Calculated properties

[r2SCAN+rVV10] CsRbSiTe₃ [C2/m, No. 12]: electron effective mass along b = 0.67 mₑ, electron m* at 18° relative to [101] = 0.69 mₑ, electron m* at 3° relative to [10−1] = 2.5 mₑ
[HSE06] Ba₇Nb₃O₁₅ (barium niobium oxide) [P1, No. 1]: maximum absolute local magnetic moment on O (atomic-sphere integration) = 0.49 Bohr magnetons